DFT results

Q: What does SCAN give for CuAu-ordered AlGaAs2?
A: The mixing energy relative to GaAs and AlAs in the F-43m structure is 3.432 meV per atom.

Q: What does GFN1-xTB (tight binding) give for luzonite AlGa3As4 (P-43m)?
A: The mixing energy relative to GaAs and AlAs in the F-43m structure is -22.85 meV per atom.